Calculated properties

We ran r²SCAN on a (110) slab of alpha-triphosphorus pentanitride (C2/c, No. 15) (top layer half a plane of P₂N₄, then P) and found that its surface energy γ is 1.41 J m-2.

When a (101) slab of SnZn₂La₅ (I4/mcm, No. 140) (top layer half a plane of La, then La and Zn) is calculated with r²SCAN, the mean of the two principal surface stresses (tension positive) is 0.4 N/m.